First-principles data

Within r2SCAN+rVV10, a surface O atom (bonded to Si, and to Sb of the adsorbate; 0.4 Å below the adsorbate-free surface's top heavy atom) beside the adsorbed product of the step O-Sb(NMe2)2* + H → O-Sb(NMe2)(NMeCH2)* + H2 (earlier: Sb(NMe2)3 binds at O-H and loses NMe2 as HNMe2) on (101) surface of α-cristobalite SiO2 with a single-silanol density of 4.9 nm⁻² (θ = 0.61 nm⁻²) (remark: the product may have lower forms) is found to have a bond length O-Si of 1.61 Å and a bond length O-Sb (to the adsorbate) of 1.97 Å.